First-principles data

isolated neutral S–Rb atom pair, lowest state found, classical two-body scattering using the repulsive portion of V(R), COM collision energy by scalar-relativistic PBE0 (remark: not checked against measurements) → momentum-transfer cross section (at 100 eV) 4.05 Å², momentum-transfer cross section (at 300 eV) 2.37 Å², momentum-transfer cross section (at 1000 eV) 1.13 Å², momentum-transfer cross section (at 3000 eV) 0.533 Å²
the gas-phase dissociation MoMe(CO)2 → Mo(CO)2 + CH3 by ωB97M-V//ωB97X-D3(BJ) (remark: not checked against measurements; a ground state's spin is unsure) → bond dissociation energy at 0 K 2.58 eV
silicon-rich amorphous SiN:H containing 13 at.% hydrogen (modeled as Si52N56H16), reaction Si-Si + HF → Si-F + H-Si of one molecule with one Si-Si bond, single representative site, bond length 2.41 Å, nearest neighbors 1 H, 2 N and 1 Si for the attacked Si and 3 N and 1 Si for the leaving Si, whose other bonds lie at 107°, 110° and 111° to the breaking bond by PBE0-D3(BJ) on r2SCAN+rVV10 geometries (remark: not checked against measurements; the glass is a bond-switching model) → energy of the molecule beside the bond before it reacts (relative to the free gas and the empty glass) 0.00 eV
GaN(0001), with three Cl for every four top Ga atoms, etch step *GaCl2 + *N + HF(g) + HF(g) → *GaCl2-F + *N-H + HF(g) (HF splitting its H-F bond over GaCl2 and N, with a second HF as the proton's relay), A = 1.05 nm² per surface cell by HSE06-D3(BJ)//r2SCAN+rVV10 (remark: not checked against measurements; a higher saddle may lie on the way; other bonds change too; the polar slab has an unscreened field; the saddle covers only a later part of the step) → activation barrier (from the adsorbed state) 1.88 eV, transition-state energy (relative to the separated reactants) 0.99 eV, overall barrier (largest rise from any state to a later one, desorption included) 1.88 eV
zinc-blende GaAs (F-43m), V on Ga's site, neutral, 2 unpaired electrons, 1e20 defects/cm³, 300 K, relaxation-time approximation by PBEsol (partly with r2SCAN force constants) + T-matrix and Boltzmann transport (remark: the same calculation in r2SCAN missed its lab check; leaves out scattering by the defect's spin or reorientation; from a small supercell, whose images affect the defect strongly) → phonon frequency (below which 50% of the heat is carried) 1.5 THz, phonon mean free path (below which 50% of the heat is carried) 190 nm
monoclinic Ga2O3, arsenic-on-oxygen substitution, Wyckoff letter i, multiplicity 4, bonded to 3 Ga, mean bond length 1.87 Å by r2SCAN with HSE06 band edges (remark: an unsure finite-size correction; the host's gap may be too narrow; this method missed its lab check) → transition level above valence band (+5/+1) 2.08 eV, transition level below conduction band (+5/+1) 2.12 eV
H-passivated Si(001)-(2×1) with one C atom immediately below the reaction site, reaction SiH4(g) + H* → SiH3* + H2(g) (exchange with a surface group; the molecule's Si atom gives one of its own H atoms to the leaving group, and takes the surface's) at a surface Si atom, lateral cell area of 2.36 nm² by RPBE//r2SCAN+rVV10 (remark: not checked against measurements) → adsorption energy before reaction (negative if bound) 0.18 eV, reaction energy (from the separated reactants to the separated products) 0.15 eV, reaction energy (from the separated reactants to the adsorbed products, before desorption) 0.19 eV, desorption energy of the gaseous product -0.04 eV
Hf0.5Zr0.5O2:La,Sc (P21/c monoclinic), La on 6.25% and Sc on 6.25% of cation sites, compensating vacancies on 3.12% of O sites, fully relaxed, single Hf14Zr14La2Sc2O62 SQS by HSE (remark: not checked against measurements) → mean optical permittivity 4.31
anion dissociation (WF4Cl⁻ → WF3Cl + F⁻, gas phase) by ωB97M-V//ωB97X-D3(BJ) (remark: not checked against measurements; a ground state's spin is unsure) → dissociation energy at 0 K 4.13 eV
the reaction CH2* + O* → CH* + OH* on Ru(10-11) by RPBE//rev-vdW-DF2 → activation barrier from the separately adsorbed reactants 1.11 eV
anatase TiO2, yttrium-on-titanium substitution, charge +1, spin 1, about D2d symmetry, nucleus: Ti with 6 O at 1.83 to 2.14 Å, 2.14 Å from the atom with the most spin, mean of 4 alike by HSE (remark: a lower, rearranged state exists) → isotropic ⁴⁷Ti hyperfine coupling a 1.36 MHz, axial ⁴⁷Ti hyperfine coupling b (A∥ = a + 2b) -0.09 MHz, quadrupole coupling eQVzz/h of ⁴⁷Ti 29.2 MHz, field-gradient asymmetry η 0.50, net spin on the atom (in its Voronoi cell) -0.019 electrons, net s spin on the atom (in its PAW sphere) -0.001 electrons
initially bare cubic TaN(100), after replacing 1.3 N per nm² by O, A = 0.77 nm² per surface cell by r2SCAN+rVV10 (remark: a rebuilt layer, which a real surface needn't reach; r2SCAN+rVV10's magnetism here may be an artefact; the starting surface has a lower form) → work function 3.94 eV, change in work function from the unmodified surface 0.82 eV
monoclinic HfZrO4 (Pc), complex of a carbon-on-oxygen substitution and the oxygen vacancy, polar orthorhombic phase, Hf and Zr in alternate (001) planes, charge +3, spin 1/2, on the O site with 1 Hf and 2 Zr at a mean 2.11 Å and the O site with 2 Hf and 1 Zr at a mean 2.11 Å, about C1 symmetry, nucleus: C with 1 O at 1.40 Å, 2 Hf at 2.19 to 2.42 Å and 1 Zr at 2.27 Å, part of the defect and with the most spin by HSE → isotropic ¹³C hyperfine coupling a 60.3 MHz, axial ¹³C hyperfine coupling b (A∥ = a + 2b) 63.4 MHz, net spin on the atom (in its Voronoi cell) 0.658 electrons, net s spin on the atom (in its PAW sphere) 0.020 electrons, net p spin on the atom (in its PAW sphere) 0.346 electrons
bixbyite In2O3, complex of a nitrogen-on-oxygen substitution and a nitrogen-on-oxygen substitution, charge +1, spin 1/2, about C2 symmetry, nucleus: O with 4 In at 2.12 to 2.27 Å, 3.28 Å from the atom with the most spin, mean of 2 alike by HSE → isotropic ¹⁷O hyperfine coupling a -9.79 MHz, axial ¹⁷O hyperfine coupling b (A∥ = a + 2b) -2.71 MHz, quadrupole coupling eQVzz/h of ¹⁷O -1.59 MHz, field-gradient asymmetry η 0.26, net spin on the atom (in its Voronoi cell) 0.015 electrons, net s spin on the atom (in its PAW sphere) 0.001 electrons
Cp2Ru on a clean Pd(111) surface, coverage 0.95 × 10¹⁴ cm⁻², molecular state by rev-vdW-DF2 → shortest bond from adsorbate C to surface Pd 2.51 Å
a-Al2O3/a-InGaZn4O7 stack, C on O's site with added H (charge +4; spin moment 1 μB; 1.6 Å into the amorphous InGaZn4O7 from the interface; nearest its centre are C at 1.5 Å, H at 1.5 Å and Zn at 1.7 Å) in a stack by PBEsol on HSE06 geometries (remark: atoms' shifts narrowly missed their lab check; one small model of the interface; includes a wider rearrangement of the stack; a lower structure may be missing) → initial-state O 1s binding-energy shift caused by the defect (one atom 2.8 Å from the defect's centre) 0.64 eV, initial-state Zn 2p binding-energy shift caused by the defect (one atom 2.8 Å from the defect's centre) 1.47 eV, initial-state Al 2p binding-energy shift caused by the defect (one atom 2.9 Å from the defect's centre) 0.70 eV, initial-state O 1s binding-energy shift caused by the defect (one atom 3.0 Å from the defect's centre) 0.93 eV, initial-state Zn 2p binding-energy shift caused by the defect (one atom 3.0 Å from the defect's centre) 1.24 eV, initial-state Ga 2p binding-energy shift caused by the defect (one atom 3.1 Å from the defect's centre) 0.81 eV